r²SCAN gives tetragonal Ca-Co compound Ca2Co in I4/mmm (remark: With all its spins parallel, the crystal lies 106 meV per spin above this order in r2SCAN, which is far more than in the model. So its spins don't follow the model, and none of these values can be relied on) a Curie Weiss temperature of 165 K and a fastest magnon speed of 100 km/s.

r²SCAN gives tetragonal yttrium cobalt gallium carbide Y2CoGaC in P4/mmm a Curie Weiss temperature of -475 K.